Calculated properties

Task: estimate the HSE06 (partly with r2SCAN force constants) + T-matrix and Boltzmann transport result for the point defect Cuᵢ in α-aluminum(III) oxide (charge state +1, free-carrier scattering neglected, defect concentration 1 × 10²⁰ cm⁻³, T = 300 K, RTA) (remark: the same calculation in r2SCAN missed its lab check on dopants that give free carriers; the defect's scattering is probably a little low).
Answer: vibrational frequency below which modes carry 50% of the phonon heat flux 4.5 THz and Λph at 50% cumulative κph 47 nm

Q: What does r2SCAN on HSE06 geometries give for Ge on Si's site next to Zn on Si's site in diamond cubic Si [Fd-3m] (charge -1, spin 1/2, about Cs symmetry, nucleus: Zn with 3 Si at 2.35 Å and 1 Ge at 2.55 Å, part of the defect, 2.55 Å from the atom with the most spin) (remark: sensitive to the k-mesh; the isotropic part lacks core polarization)?
A: The ⁶⁷Zn isotropic hyperfine interaction A_iso is -9.29 MHz and the b(⁶⁷Zn) (hyperfine convention A∥ = a + 2b) is 9.08 MHz.

Q: What does DFT (r2SCAN) give for the point defect Ruᵢ in ScAl₇N₈ [Cm] (chemically ordered alloy)?
A: The net atomic charge of Ru from Bader analysis, defect charge state +3 is 0.75 e, the net atomic charge of Ru from Bader analysis, defect charge state +2 is 0.41 e, the net atomic charge of Ru from Bader analysis, defect charge state +1 is 0.04 e, the net atomic charge of Ru from Bader analysis, defect charge state 0 is -0.51 e, the net atomic charge of Ru from Bader analysis, defect charge state -1 is -1.00 e and the net atomic charge of Ru from Bader analysis, defect charge state -2 is -1.47 e.

Task: estimate the DFT (r2SCAN) result for an extra Ga atom in porous organosilicate glass (SiCOH) with two methyl groups to three Si (Fermi level at mid-gap) (remark: not checked against measurements; the glass is a bond-switching model).
Answer: lowest-energy charge state 1 e

Q: What does r2SCAN-D4/SMD//B3LYP-D4 give for Zn–O cleavage by NH₃(aq) in Zn(OH)(H₂O)₂–OZn(OH)(H₂O)₂ (In, Ga, Zn or Sn oxide model cluster, e.g. for IGZO or ITO) (3 additional explicit waters, etchant concentration 1 mol/L, via initial coordination of the entering group to the metal) (remark: this method missed its lab check; includes the metal's uptake of water; the metal may hold too few waters; forms with a further bridge, which can be much lower, were left out)?
A: The ΔG(separated reactants → reactant complex) at 25 °C is -16.4 kJ mol⁻¹, the ΔG‡(TS1) vs. separated reactants (Zn–N formation, 25 °C) is 11.0 kJ mol⁻¹, the ΔG(INT) relative to isolated reactants (bond unbroken, new metal-bound group other than H₂O, T = 25 °C) is -42.9 kJ mol⁻¹, the relative free energy of TS2 at 25 °C (Zn-O cleavage, separated reactants taken as zero) is -7.2 kJ mol⁻¹ and the relative free energy of the product complex (PC) at 25 °C, with the sum of the isolated reactants set to zero is -29.6 kJ mol⁻¹.

Q: What does hybrid DFT (HSE06) give for the point defect Ge_N in β-trisilicon tetranitride (3-coordinate N site, mean N–Si bond length 1.73 Å, spin-only moments 0 μB (charge +1) and 1 μB (charge 0)) (remark: one charge is never the lowest (negative U); such barriers missed their lab check, and real ones can be far lower)?
A: The Eb (Marcus), electron capture, q = +1 is 0.26 eV.

Q: What does r2SCAN+rVV10//rev-vdW-DF2 give for CH₃CHCH_ads → CH₂CHCH_ads + H_ads on silicon-terminated TiSi₂(111) with the C54 structure (remark: the same calculation in rev-vdW-DF2 missed its lab check)?
A: The activation energy from the adsorbed reactant is 1.33 eV.

Task: estimate the r2SCAN + Boltzmann transport with a constant mean free path result for Au₂InGa₂ [P6₃/mmc] (structure optimized with r2SCAN) (remark: this method missed its lab check; the bands' parts of the mean Hall coefficient nearly cancel, so unequal scattering could change even its sign).
Answer: ordinary Hall coefficient R0 at 295 K in a weak field parallel to a (negative for electron-like carriers) 0.549 ×10⁻¹⁰ m³/C, weak-field ordinary Hall constant at 295 K for a c-axis field (positive if hole-like) 0.526 ×10⁻¹⁰ m³/C and direction-averaged ordinary low-field Hall coefficient RH at 295 K (negative for electrons) 0.541 ×10⁻¹⁰ m³/C

Q: What does ωB97X-D3(BJ) give for gaseous Ir(iPr-amd)(CO)2⁺ (doublet, cation of: dicarbonyl(N,N'-diisopropylacetamidinato)iridium)?
A: The Hirshfeld partial charge on iridium is 0.12 e, the Hirshfeld charge on the N,N'-diisopropylacetamidinato ligand is 0.67 e, the Hirshfeld partial charge on each coordinated CO is 0.11 e, the unpaired spin population on iridium from Hirshfeld analysis is 0.20, the Hirshfeld spin population on the N,N'-diisopropylacetamidinato ligand is 0.75 and the Hirshfeld-integrated spin density on each CO fragment is 0.02.

Q: What does LAK on r2SCAN geometries give for a Ga atom (neighbours O at 1.89, 1.90 and 1.99 Å; nearest metal Ga at 2.97 Å; 1.96 Å from the defect) with the most spin in its sphere at an O vacancy holding one H (charge 0; as H on metal; the missing O was bonded to 2 Ga and 1 Zn; nearest metals Ga at 1.9 Å, Ga at 2.0 Å, Zn at 2.3 Å, Ga at 3.2 Å and Ga at 3.3 Å) in amorphous GaZnO_x (Ga/Zn = 5/1) (remark: not checked against measurements; a learned potential made the glass; it may ionize in a larger cell; the isotropic part lacks core polarization; this form is never the stable one in HSE06)?
A: The isotropic hyperfine parameter for ⁶⁹Ga is 5034 MHz, the principal hyperfine parameter Aii(⁶⁹Ga), smallest by absolute value is 4947 MHz, the ⁶⁹Ga hyperfine tensor eigenvalue of second-largest magnitude is 4949 MHz and the ⁶⁹Ga hyperfine tensor eigenvalue of greatest magnitude is 5208 MHz.

Q: What does RPBE + harmonic transition-state theory on rescaled r2SCAN geometries and vibrations give for interstitial O diffusion in Ru₂Al₃ [I4/mmm] (fast-diffusion direction, parallel to the (001) plane) (remark: not checked against measurements)?
A: The log10 of the diffusion coefficient in m²/s at 100 °C is -11.9, the log10 of the diffusion coefficient in m²/s at 400 °C is -9.5, the log10 of the diffusion coefficient in m²/s at 800 °C is -8.3, the activation energy for diffusion from the Arrhenius slope at 400 °C is 0.41 eV and the log10 of the diffusion pre-exponential factor D0 (m²/s) at 400 °C is -6.4.

Task: estimate the DFT (LDA) result for polar orthorhombic (Pca21) ZrO2 with C on 3.12% of the cation sites (stress-free, one quasi-random Zr31CO64 cell, uniform polarization reversal with oxygen crossing the cation planes, through Pbcm) (remark: not checked against measurements).
Answer: E_reversed − E_initial (dopants fixed in place) 0.0 meV per formula unit and ferroelectric polarization Ps along c, half of the total reversal 2P_s 69.0 μC/cm2

Q: What does hybrid DFT (HSE06) give for the point defect Nᵢ in beta-gallium sesquioxide (total magnetic moment 0 μB for q = +3 and 1 μB for q = +2, metastable configuration at q = +3) (remark: the same atoms are lower as another defect; such values missed their lab check)?
A: The energy released on relaxing charge state +3 from the equilibrium geometry of charge state +2 to its own is 1.51 eV, the Huang–Rhys factor in charge state +3, starting from the geometry of charge state +2 is 39, the ħΩ (charge +3, +3/+2 configuration coordinate) is 34 meV, the energy released on relaxing charge state +2 from the equilibrium geometry of charge state +3 to its own is 1.68 eV, the Huang–Rhys factor in charge state +2, starting from the geometry of charge state +3 is 39 and the ħΩ (charge +2, +3/+2 configuration coordinate) is 39 meV.

Task: estimate the r2SCAN+rVV10 result for a neutral Si atom on In's site in bare InN(101̄0) (lateral cell area of 1.61 nm²) (remark: this method missed its lab check).
Answer: surface segregation energy referenced to layer 6, negative if favored -0.11 eV, segregation energy from the sixth atomic layer to the second atomic layer, negative if favourable -0.94 eV, total-energy difference E_3rd layer − E_6th layer 0.01 eV and ΔE(6→4), negative when favorable -0.17 eV

Q: What does HSE06-D3(BJ)//r2SCAN+rVV10 give for the reaction GeH2* → GeH* + H* (decomposition of an adsorbed fragment; the group's H moves to a surface Ge atom that is bonded to its site) bridging neighbouring atoms of two dimers in one row (Ge and Ge) on otherwise clean Si(001)-(2×1) with a Ge top layer (lateral cell area of 2.36 nm²) (remark: not checked against measurements; the reference surface relaxed to a lower form)?
A: The ΔE_rxn is 0.02 eV and the reaction energy for forming the product at the most favourable site found is -0.57 eV.

Task: estimate the HSE06 on r2SCAN+rVV10 geometries result for Bi impurity replacing Hf at the 180° DW on (010) in the polar o-phase (Pca2_1) of Hf₀.₅Zr₀.₅O₂ (Pbca-like wall with tetragonal mode reversed and polar layers in registry, layered cation order along c, q = -1, defect at (0, 0, 0) in the nonpolar parent cell, one defect per 53 Å² of wall) (remark: not checked against measurements; uncorrected for its images' field, which can attract the wall).
Answer: trapping energy of the defect at the domain wall, positive if attractive 0.076 eV and magnitude of ΔE between the domains on either side of the wall 0.000 eV

Task: estimate the r2SCAN on r2SCAN+rVV10 geometries result for the reaction Si-N + HF → Si-F + H-N of one molecule with one Si-N bond in amorphous silicon nitride with 20 at.% incorporated H (SiN:H, simulated as Si₄₄N₆₂H₂₆) (attack on the Si of one SiN4 unit, at a 1.86 Å bond selected for a low-lying product, leaving N shared by 3 Si at 120° and 128° to that bond) (remark: the same calculation in r2SCAN+rVV10 missed its lab check on reaction energies; the glass is a bond-switching model).
Answer: reaction energy relative to the gas-phase molecule and the pristine glass (negative = exothermic) -1.83 eV

Q: What does scalar-relativistic ωB97M-V give for a two-atom system of uncharged C and Co in free space (lowest-energy electronic solution found, vs. two non-interacting atoms) (remark: not checked against measurements)?
A: The E_int at R = 0.35 Å is 919.6 eV, the E_int at R = 0.4 Å is 657.9 eV, the E_int at R = 0.45 Å is 476.9 eV, the E_int at R = 0.5 Å is 345.6 eV, the E_int at R = 0.6 Å is 178.7 eV and the E_int at R = 0.7 Å is 92.07 eV.

Q: What does DFT (r2SCAN) give for the metal with the most spin at an O vacancy (charge +1) in amorphous InZnO_x (In/Zn = 1/3) (remark: not checked against measurements; a learned potential made the glass; the isotropic part lacks core polarization; such forms are almost never the stable ones; most sites may ionize in a larger cell; some sites ionize in HSE06)?
A: The isotropic ⁶⁷Zn hyperfine coupling (mean over 10 sites where that is Zn) is 245 MHz, the isotropic ⁶⁷Zn hyperfine coupling (lowest of 10 sites where that is Zn) is 158 MHz, the isotropic ⁶⁷Zn hyperfine coupling (highest of 10 sites where that is Zn) is 320 MHz and the scatter (1σ) of the isotropic ⁶⁷Zn hyperfine coupling (over 10 sites where that is Zn) is 51 MHz.

Q: What does optB88-vdW//rev-vdW-DF2 give for the surface reaction CH₃CH(CH₃)OH_ads → CH₃CH(CH₂)OH_ads + H_ads on single-crystal Ir(111) (remark: not checked against measurements)?
A: The reaction energy at infinite separation of the adsorbed species is -0.14 eV.

Q: What does DFT (LDA) give for Mg-doped rocksalt ZnO with 75% of the cation sites substituted (0 GPa, Mg₃₆Zn₁₂O₄₈ quasirandom supercell, single configuration) (remark: not checked against measurements)?
A: The a is 4.175 angstrom.

Q: What does PBEsol ΔSCF on r2SCAN+rVV10 geometries give for an N atom (bonded to H and 2 Si, and to Hf of the surface; donating an H bond to O) of intact adsorbed SiMe3(NHSiMe3) on hydroxylated (1̄11) surface of monoclinic HfO₂ with 2.3 terminal and 2.3 bridging OH groups per nm² (θ = 0.76 nm⁻²) (remark: not checked against measurements)?
A: The core-level N 1s binding-energy shift (relative to N bonded to H and 2 Si in gaseous SiMe3(NHSiMe3)) is 0.06 eV.

Task: estimate the r2SCAN + Boltzmann transport with a constant relaxation time result for CsCl-type RuGa (structure optimized with r2SCAN) (remark: this method missed its lab check on Hall coefficients for a constant mean free path).
Answer: 295 K ordinary Hall coeff. (low field, − for electrons, + for holes) 1.38 ×10⁻¹⁰ m³/C

Q: What does rev-vdW-DF2//r2SCAN+rVV10 give for the reaction O-H* + HfCl4 → O-HfCl3* + HCl at a full inhibitor layer of trimethoxy(propyl)silane (bound by Si(nPr)(OMe)3 + H* → SiC5H13O2* + CH4O; 2.3 per nm²) on hydroxylated m-ZrO₂(1̄11) with 4.5 bridging OH/nm² (slab cell with a surface area of 1.33 nm²) (remark: not checked against measurements; other bonds change too)?
A: The transition-state energy referenced to the reactants at infinite separation is 1.04 eV, the energy barrier with respect to the adsorbed state is 1.36 eV, the transition-state destabilization by the inhibitor (positive if raised), inhibited minus uninhibited surface at their respective best sites is 2.99 eV, the reaction energy with the products still adsorbed, referenced to the separated reactants is 1.01 eV and the energy of the separated products relative to the separated reactants is 0.28 eV.